At the r2SCAN+rVV10 level, the Cd3BeS4(110) surface in I-42m shows a surface energy γ of 0.63 J m⁻².
At the r2SCAN meta-GGA level, the (001) surface of SrLaMgSbO6 in Pc shows a surface energy γ of 1.46 J m⁻².
According to r2SCAN meta-GGA, the (21-30) surface of C14 TiZn2 in P63/mmc has a surface energy γ of 1.83 J m⁻².
At the r2SCAN meta-GGA level, the PdAu7(110) surface in Fm-3m shows a surface energy γ of 1.14 J m⁻².